Simulation summary

oxygen vacancy, low-density amorphous InGaZnO$_{4}$, 5.24 g/cc, E$_{F}$ = E$_{CBM}$, μ = ½E(O$_{2}$) / HSE06 (relaxed in HSE06) (remark: a learned potential made the glass; not checked against measurements) / standard deviation of the site-dependent formation energy for the charge state q = +2 0.65 eV / standard deviation of the site-dependent formation energy for the charge state q = 0 0.41 eV